Simulation summary

Mg4LaAl3 (P4/mmm) by DFT (r2SCAN) → density of states within about 0.2 eV of the Fermi level 0.362 states/eV per atom